Simulation summary

With r2SCAN+rVV10, we obtain for Cu5PdP2As2 (Fmm2) (remark: doubtful: it includes the strain energy of another functional's geometry) an excess enthalpy over a mechanical mixture of Pmm2 Cu3PAs and Pmm2 Pd3PAs of 25.48 meV/atom.